crystal, space group, case, experiment, method, result
BaSrZrO4, Pbcm, -, -, r²SCAN, E_form -3.39 eV atom⁻¹
LiLa3SiS7, P63, -, "density 4.218 g/cm³ (hexagonal, calculated from lattice parameters)", HSE06, calculated Eg (direct) 2.92 eV; mass density 4.19 g/cc; formation energy with respect to competing phases -29 meV per atom
LaAuAs, P63/mmc, -, -, r²SCAN, cell volume per atom 24.1 Å3/atom
intermetallic K2AuBi, Cmcm, -, -, r²SCAN, mass density 5.66 g/cc; formation energy with respect to competing phases -29 meV per atom; cohesive energy 2.38 eV atom⁻¹
cesium sodium oxide CsNaO, R-3m, -, -, rev-vdW-DF2, mass density 4.06 g/cc; formation energy with respect to competing phases 13 meV per atom
copper indium sulfide CuInS2, P3m1, -, "CuInS2 (chalcopyrite, I-42d): density 4.75 g/cm³", r²SCAN+rVV10, mass density 5.28 g/cc; cohesive energy 3.78 eV atom⁻¹
lithium magnesium gallium oxide LiMg6GaO8, P4/mmm, -, -, HSE06, net spin moment 0.00 Bohr magnetons per atom
barium strontium mercury oxide BaSrHg2O4, P2/m, -, -, HSEsol, cell volume per atom 21.3 Å3/atom
NaInSeS, R3m, -, -, r²SCAN, net spin moment 0.00 Bohr magnetons per atom
lithium palladium gallium oxide LiPd2GaO6, C2, -, -, r²SCAN, E_form -1.14 eV atom⁻¹
iron cobalt silicide Fe7Co4Si5, Amm2, -, -, PBE, cell volume per atom 10.9 Å3/atom
potassium silver selenide KAgSe, P63/mmc, element: K, -, "PBEsol, harmonic", DFT-PBEsol per-axis ⟨u²⟩^(1/2) of K at T = 298 K 0.148 angstrom
V4WGaC4, P-6m2, -, -, r²SCAN, mass density 8.12 g/cc; formation energy with respect to competing phases 45 meV per atom; cohesive energy 6.47 eV atom⁻¹; density of states at the Fermi level 0.39 per eV per atom
SnP2S6, R3, -, -, HSE06, calculated Eg (direct) 2.23 eV
zirconium niobium iodide ZrNbI5, P-1, -, -, r²SCAN+rVV10, net spin moment 0.00 Bohr magnetons per atom
AcSbP, P4/nmm, -, -, r²SCAN, E_form -0.93 eV atom⁻¹
intermetallic MgAuIn, Pnma, -, -, r²SCAN, cell volume per atom 20.6 Å3/atom
intermetallic Zn2AlSn7, P-1, -, -, r²SCAN, E_form 0.04 eV atom⁻¹
VMn2H6, Immm, -, -, r²SCAN, E_form -0.12 eV atom⁻¹
CsFe2O4, P-1, -, -, r²SCAN+U, E_form -1.57 eV atom⁻¹
lead zirconium fluoride PbZrF6, Cmme, -, -, r²SCAN+rVV10, net spin moment 0.00 Bohr magnetons per atom
intermetallic Yb2NiCu, Amm2, -, -, PBEsol, Hubbard-I f-to-conduction-band excitation energy 5.9 eV
Ga2S3, P21/c, -, Ga2S3 (Cc): formation enthalpy -516.3 kJ/mol (298 K), r²SCAN+D4, E_form -0.77 eV atom⁻¹
yttrium rhodium germanide YRhGe2, Pnma, -, -, r²SCAN, net spin moment 0.00 Bohr magnetons per atom